Computed values

hexagonal Hf1 N1 in P6<sub>3</sub>/mmc, (10-10) facet, 8.1 Å film by DFT-LDA → density of electronic states g(E) within roughly 0.2 eV on either side of the Fermi level 0.330 states/eV per atom
cubic Ca1 O4 Rh2 in Fd-3m by DFT (PBE) → electron band mass 1.02 m₀
Si3Ge2Sn in Cm by rSCAN (remark: doubtful: the gap is so narrow that the bands may be inverted) → electron band mass 0.24 m₀
monoclinic Pb4 Se5 Sn1 in C2/m, neutral lead vacancy defect (site 2 of 2), 30-atom cell, from the pure elements by SevenNet-0 (machine-learned potential) → ΔE<sub>f</sub> 1.13 eV